r²SCAN+U+rVV10 predicts that Co<sub>8</sub>AlTi<sub>3</sub>TcSi<sub>16</sub>O<sub>51</sub> in P1 has a shear modulus of elasticity of 20 GPa and a modulus of elasticity of 55 GPa.
DFT (r2SCAN) gives CaTi<sub>4</sub>O<sub>6</sub>(001) in Cmcm a workfunction of 2.1 eV.
DFT (r2SCAN) gives the (100) surface of TiTa3C4 in Pm-3m an adsorption energy of intact H<sub>2</sub>O (r²SCAN) of -0.69 eV.
DFT (r2SCAN) gives the (010) facet of TaB (tantalum monoboride) in Cmcm (remark: on (010), nearest to Ta) a r²SCAN barrier height ΔE‡ for dissociating adsorbed NH<sub>3</sub> of 0.41 eV, an E<sub>TS</sub> for NH<sub>3</sub> dissociation in r2SCAN of -0.94 eV and an adsorption energy ΔE<sub>ads</sub> of NH<sub>3</sub> dissociated into neighboring fragments, calculated with r2SCAN of -3.22 eV.
DFT (r2SCAN) gives TiRh3Ga2 in Cmme a shear modulus of elasticity of 90 GPa and a modulus of elasticity of 238 GPa.
DFT (r2SCAN) predicts that Fe<sub>3</sub>GaSi<sub>2</sub> in P6/mmm has a ΔE<sub>f</sub> of -0.2 eV per atom.
hybrid DFT (HSE06) gives Mg<sub>7</sub>Co<sub>2</sub>O<sub>9</sub> in Fm-3m (remark: the magnetic order is undecided) a maximum atomic magnetic moment μ<sub>max</sub> of 2.62 μB, a saturation magnetic polarisation J<sub>s</sub> of 0.00 T and an energy of the lowest non-ferromagnetic order relative to the ferromagnetic state of -9 meV per magnetic atom.
DFT (r2SCAN) predicts that Na<sub>3</sub>Ti<sub>14</sub>N<sub>18</sub> in P-31m has a shear modulus of elasticity of 133 GPa and a modulus of elasticity of 327 GPa.
DFT (r2SCAN) gives BaZn(CN<sub>2</sub>)<sub>2</sub>(110) in I-42d a surface energy σ of 0.7 J m-2.
DFT (r2SCAN) predicts that Zr<sub>5</sub>In<sub>7</sub>Ga<sub>5</sub>Sn<sub>3</sub>(061) in Cccm has a surface energy σ of 1.0 J m-2.
DFT (r2SCAN) predicts that Ni<sub>29</sub>Al<sub>5</sub>P<sub>5</sub> in P4mm has a V/N of 11 Å^3/atom.
B3LYP gives Ca15Sn17O48 in R3 a V/N of 14 Å^3/atom.
the study of a defect (r²SCAN, against HSE06's band edges, with one trapped carrier's self-interaction removed) gives Sr on Y's site in delafossite YCuO2 in R-3m an E<sub>f</sub>(defect) at E<sub>F</sub> = (E<sub>V</sub> + E<sub>C</sub>)/2 for the most favorable chemical potentials of -0.36 eV.
In the lab, YCo (amorphous) shows a saturation moment per atom of 0.3 μB (film, 4.2 K). DFT (r2SCAN) predicts that YCo in Pm-3m has a total magnetic moment per atom of 0.0 μB/atom.
hybrid DFT (HSE06) gives AgAl(NH<sub>3</sub>)F<sub>4</sub> in P2<sub>1</sub> a theoretical band gap of 4.3 eV.
r²SCAN+rVV10 gives KGaBr4 in R3c a total magnetic moment per atom of 0.0 μB/atom.
r²SCAN+rVV10 predicts that Sr<sub>3</sub>TeS<sub>2</sub> in P-3m1 has a shear modulus of elasticity of 31 GPa and a modulus of elasticity of 76 GPa.
DFT (r2SCAN) predicts that Sr<sub>4</sub>As<sub>2</sub>S in I-42d has a K<sub>0</sub> of 39 GPa.
DFT (r2SCAN) gives Pt3CuAg2 in R-3m a total magnetic moment per atom of 0.0 μB/atom.
hybrid DFT (HSE06) predicts that Ba<sub>3</sub>Sc<sub>2</sub>O<sub>5</sub>F<sub>2</sub> in I4/mmm has a theoretical minimum vertical gap between the valence and conduction bands of 5.71 eV.
the study of adsorption in HSE06 (starting from r²SCAN's structures) predicts that MgTi<sub>4</sub>C<sub>2</sub>N<sub>3</sub>(10-110) in R-3m has a H adsorption energy (HSE06) of -0.58 eV, a Cl adsorption energy (HSE06) of -0.90 eV and a difference in adsorption energies (H minus Cl) at the HSE06 level of 0.32 eV.
DFT (r2SCAN) gives ScRh<sub>3</sub>Ge<sub>2</sub> in P6<sub>3</sub>/mmc a total magnetic moment per atom of 0.0 μB/atom.
DFT (r2SCAN) predicts that a neutral v<sub>Sn</sub> center in MgSnI<sub>4</sub> in P-3m1 (Sn-rich) has a defect formation energy of 1.5 eV.
the study of adsorption in HSE06 (starting from r²SCAN's structures) predicts that TaNbC<sub>2</sub>(10-14) in R-3m has a H adsorption energy (HSE06) of 0.09 eV.